Computed values

Q: What does SevenNet-0 (machine-learned potential) give for the (100) surface of TiMoC (space group I-4m2, no. 119) (film thickness 8.5 Å)?
A: The specific surface energy is 2.03 J m-2.

Task: estimate the PET-OMat-S (machine-learned potential) result for Ti2Pd3Si2 (space group R3m).
Answer: formation energy per atom -0.57 eV per atom

Q: What does GGA-PBE give for a neutral vacant Ge site (Va_{Ge}) (next to 1 C) in Ge2SiC (space group P3m1, no. 156) (32-atom host supercell)?
A: The density of states within about 0.4 eV of the Fermi energy is 0.148 states/eV per atom.

Task: estimate the GGA-PBE result for a neutral vacant C site (Va_{C}) (next to 6 Nb) in Ti3Nb3Al2C4 (space group P-3m1, no. 164) (48-atom host supercell).
Answer: density of states within about 0.4 eV of the Fermi energy 0.355 states/eV per atom